Calculated properties

1. ordered Na<sub>0.5</sub>Li<sub>1.5</sub>BeS<sub>2</sub> [Cm]: PET-OMAD-S (machine-learned potential) (remark: without LO-TO splitting) highest-frequency Γ mode without LO–TO splitting 596 cm^-1
2. zirconium tantalum tungsten silicide ZrTaW<sub>2</sub>Si<sub>2</sub> [Fmm2]: revTPSS density of electronic states g(E) within roughly 0.2 eV on either side of the Fermi level 0.758 states/eV per atom
3. gadolinium gallium oxide GdGaO<sub>3</sub> [R-3c], with the lattice vectors of GdAlO<sub>3</sub>: r2SCAN lowest zone-center optical phonon frequency (negative if imaginary) -51.73 cm^-1
4. zinc gold fluoride ZnAu<sub>2</sub>F<sub>8</sub> [C2/m]: DSH calculated E<sub>g</sub> 5.80 eV
5. Ta-Sn compound Ta<sub>2</sub>Sn [P6<sub>3</sub>/mmc], with the lattice vectors of Ta<sub>2</sub>Al: LDA (VWN) density of electronic states g(E) within roughly 0.2 eV on either side of the Fermi level 0.742 states/eV per atom
6. magnesium arsenide MgAs<sub>2</sub> [I4<sub>1</sub>22]: SCAN E<sub>f</sub> -0.41 eV/atom
7. In2GaAlTe4 [C2]: DD-RSH-CAM+SOC calculated E<sub>g</sub> 1.05 eV
8. ordered In<sub>0.25</sub>Al<sub>0.75</sub>As<sub>0.25</sub>Sb<sub>0.75</sub> [Amm2]: HSE06 calculated E<sub>g</sub> 1.02 eV